First-principles data

With r2SCAN meta-GGA, we obtain for triclinic Zr₂ON₂ (P1) an effective hole mass along a direction tilted 12° from the normal to the a–b plane of 2.0 m₀, an effective mass of holes at an angle of 13° to [11̄0] of 2.5 m₀ and an effective mass of holes at an angle of 16° to [110] of 3.6 m₀.
With r2SCAN+SOC, we obtain for rhombohedral Ba₂AsAt (R3̄m) an energy separation of the spin-split valence bands of 0.00 meV, a VB spin-splitting coefficient α of 0.00 eV Å, a conduction-band spin splitting of 0.00 meV and a conduction-band spin-splitting coefficient α of 0.00 eV Å.
Calculations on orthorhombic C₄H₃N₃O (Pna2₁) with r2SCAN+rVV10 yield an average Bader volume of C of 8.1 Å^3, an average Bader volume of H of 2.9 Å^3, an average Bader volume of O of 17.7 Å^3 and an average Bader volume of N of 16.3 Å^3.
With r2SCAN meta-GGA, we obtain for monoclinic RbPO₃ (P2₁/c) a volume per atom of 17.9 Å³ per atom.
Calculations on KPbBrF2 (Cmcm) with r2SCAN shifted to the HSE06 gap+SOC yield a direct absorption edge (α = 1 μm⁻¹) of 4.78 eV, a calculated optical absorption onset relative to E_g of 0.12 eV, a direct absorption edge (α = 10 μm⁻¹) of 4.83 eV, a direct contribution to the absorption coefficient at 589 nm of 0.00 per μm and a theoretical maximum power conversion efficiency of a 0.5 μm thick solar cell from direct absorption of 0.0 %.
Calculations on trigonal NaSrScF₆ (P3̄1c) with r2SCAN shifted to the HSE06 gap yield an ordinary refractive index at 589 nm of 1.43 and a refractive index for 589 nm light polarised parallel to the c-axis of 1.42.
Calculations on Sr3CeS7 (Imm2) with r2SCAN+rVV10 shifted to the HSE06 gap yield a refractive index n_a at 589 nm of 2.82, a n_b(589 nm) of 3.06 and a refractive index for 589 nm light polarised parallel to the c-axis of 2.99.
Calculations on monoclinic Y₂Ni₂Zn (C2/c) with r2SCAN meta-GGA yield an Y 4d PDOS per atom integrated over occupied states of 2.3, a centroid of the occupied Y 4d PDOS (E_F = 0) of -2.13 eV, a Ni 3d PDOS per atom integrated over occupied states of 8.9, a centroid of the occupied Ni 3d PDOS (E_F = 0) of -1.96 eV, a Zn 3d PDOS per atom integrated over occupied states of 9.9 and a centroid of the occupied Zn 3d PDOS (E_F = 0) of -7.18 eV.
Calculations on cubic ordered Ba₀.₂₅Ca₀.₇₅ (Pm3̄m) with r2SCAN meta-GGA yield an average Bader volume of Ba of 42.7 Å^3 and an average Bader volume of Ca of 50.5 Å^3.
Experimentally, Gd2Co7 (phase not stated) has a saturation moment per atom of 0.267 μB (4.2 K, crystalline compound). Calculations on Gd2Co7 (P63/mmc) with r2SCAN meta-GGA yield a magnetization M of 0.47 μB per atom.
Calculations on ErPtIn (P-62m) with r2SCAN meta-GGA yield a volume-normalised absorption cross-section of a small spherical particle in water over 400–700 nm of 16 μm²/μm³ and a volume-normalised absorption cross-section of a small spherical particle in water over 700–1350 nm of 7.5 μm²/μm³.
With r2SCAN meta-GGA, we obtain for hexagonal BaCa₃Rh (P6₃/mmc) a local magnetic moment on Ba of 0.15 Bohr magnetons and a local magnetic moment on Rh of 0.08 Bohr magnetons.